Q: What does GGA-PBEsol give for Sr-Si co-doped wurtzite GaN with 4.17% Sr and 4.17% Si on the cation sites (zero pressure, single Ga₄₄Sr₂Si₂N₄₈ SQS realization, uniform (no nucleation or domain walls) switching through the layered hexagonal structure) (remark: not checked against measurements)?
A: The switching barrier Eb is 458.5 meV per formula unit, the end-point energy difference of the switching path (final minus initial) at fixed dopant arrangement is 2.4 meV per formula unit and the spontaneous polarization Ps (half the switched charge along c) is 132.1 μC/cm².

Task: estimate the r2SCAN+rVV10 result for Be-Ge co-doped wurtzite GaN with 16.7% Be and 16.7% Ge on the cation sites (0 GPa, one Ga₃₂Be₈Ge₈N₄₈ quasirandom supercell, lowest of the unconstrained ferroelectric switching paths found, 48 formula units) (remark: not checked against measurements).
Answer: switching barrier Eb 103.7 meV per formula unit

Task: estimate the GGA-PBEsol result for polar orthorhombic (Pca21) Hf0.5Zr0.5O2 with Ge on 3.12% of the cation sites and Ce on 3.12% of the cation sites (stress-free, one quasi-random Hf15Zr15GeCeO64 cell, lowest unconstrained path found for polarization reversal in 32 formula units) (remark: not checked against measurements).
Answer: switching barrier Eb 29.4 meV per formula unit

Task: estimate the r²SCAN result for polar orthorhombic (Pca21) ZrO2 with N on 3.12% of the anion sites and compensating vacancies on 1.56% of the O sites ((111) film at +2% biaxial strain, Zr32O61N2 cell, uniform polarization reversal through the tetragonal structure) (remark: not checked against measurements; probably an upper bound; the tetragonal structure is distorted).
Answer: switching barrier Eb 22.5 meV per formula unit

Q: What does GGA-PBEsol give for polar orthorhombic (Pca21) ZrO2 with La on 6.25% of the cation sites and Nb on 6.25% of the cation sites ((001) film at 0% biaxial strain, one quasi-random Zr28La2Nb2O64 cell, lowest unconstrained path found for polarization reversal in 32 formula units) (remark: not checked against measurements)?
A: The switching barrier Eb is 17.6 meV per formula unit.

Q: What does HSE06 on r2SCAN+rVV10 geometries give for polar o-ZrO₂ with 3.12% of the cations replaced by Be and 1.56% of the O sites left vacant as compensation (ε = 0% (biaxial), (111) film, Zr₃₁BeO₆₃ SQS supercell, uniform P reversal, oxygen moving across the cation planes via a Pbcm structure) (remark: not checked against measurements)?
A: The switching barrier Eb is 176.7 meV per formula unit.

Q: What does GGA-PBEsol give for polar orthorhombic (Pca21) ZrO2 ((011) film at 0% biaxial strain, lowest unconstrained path found for polarization reversal in 32 formula units) (remark: not checked against measurements)?
A: The switching barrier Eb is 43.1 meV per formula unit.

Q: What does GGA-PBEsol give for Sn-doped polar orthorhombic ZrO₂ (Pca2₁) with Sn on 6.25% of cation sites ((001) film, -2% biaxial strain, Zr₃₀Sn₂O₆₄ SQS cell, homogeneous polarization switching with polar and spacer layers interchanged) (remark: not checked against measurements)?
A: The switching barrier Eb is 42.5 meV per formula unit, the end-point energy difference of the switching path (final minus initial) at fixed dopant arrangement is 0.0 meV per formula unit and the spontaneous polarization Ps (half the switched charge along c) is 59.6 μC/cm².

Q: What does GGA-PBEsol give for La/Nb co-substituted Pca2₁ HfO₂ (La on 6.25% of cation sites, Nb on 6.25% of cation sites) (-2% biaxially strained (001) film, disorder represented by a single Hf₂₈La₂Nb₂O₆₄ SQS, concerted polarization flip along the tetragonal pathway) (remark: not checked against measurements)?
A: The switching barrier Eb is 49.9 meV per formula unit, the end-point energy difference of the switching path (final minus initial) at fixed dopant arrangement is -6.5 meV per formula unit and the spontaneous polarization Ps (half the switched charge along c) is 57.8 μC/cm².

Q: What does HSE06 on r2SCAN+rVV10 geometries give for polar o-ZrO₂ with 6.25% of the cations replaced by In and 1.56% of the O sites left vacant as compensation (ε = -2% (biaxial), (001) film, Zr₃₀In₂O₆₃ SQS supercell, uniform P reversal, oxygen moving across the cation planes via a Pbcm structure) (remark: not checked against measurements)?
A: The switching barrier Eb is 156.8 meV per formula unit.

Task: estimate the r²SCAN result for Mg/Ta co-substituted Pca2₁ ZrO₂ (Mg on 6.25% of cation sites, Ta on 12.5% of cation sites) (fully relaxed, one Zr₂₆Ta₄Mg₂O₆₄ SQS, uniform switching through the tetragonal P4_2/nmc structure) (remark: not checked against measurements).
Answer: switching barrier Eb 35.4 meV per formula unit, end-point energy difference of the switching path (final minus initial) at fixed dopant arrangement -7.5 meV per formula unit and spontaneous polarization Ps (half the switched charge along c) 48.9 μC/cm²

Q: What does LDA give for polar o-Hf₀.₅Zr₀.₅O₂ with 3.12% of the cations replaced by Ba and 1.56% of the O sites left vacant as compensation (ε = -2% (biaxial), (111) film, Zr₁₆Hf₁₅BaO₆₃ SQS supercell, uniform P reversal, oxygen moving across the cation planes via a Pbcm structure) (remark: not checked against measurements)?
A: The switching barrier Eb is 122.3 meV per formula unit, the end-point energy difference of the switching path (final minus initial) at fixed dopant arrangement is -5.3 meV per formula unit and the spontaneous polarization Ps (half the switched charge along c) is 61.5 μC/cm².